Task: estimate the PET-MAD-S 1.6 (machine-learned potential) result for a S-for-P substitution (S(P)) in zinc-blende aluminum phosphide [F-43m] (1/27 substitution).
Answer: energy of substitution -0.7 eV

Q: What does DFT-PBEsol give for a S-for-N substitution (S(N)) in WMoN2 [P6_3/mmc] (1/16 substitution) (remark: doubtful: it includes the strain energy of another functional's geometry)?
A: The energy of substitution is 2.5 eV.

Q: What does DFT-PBEsol give for an As-for-Sn substitution (As(Sn)) (next to 3 Ge and 1 Si) in Sn2Ge5Si [P3m1] (1/8 substitution)?
A: The energy of substitution is 0.3 eV.

Q: What does DFT-PBEsol give for a P-for-N substitution (P(N)) (next to 4 Nb and 2 Ta) in TaNbN2 [Pmm2] (1/16 substitution)?
A: The energy of substitution is 3.0 eV.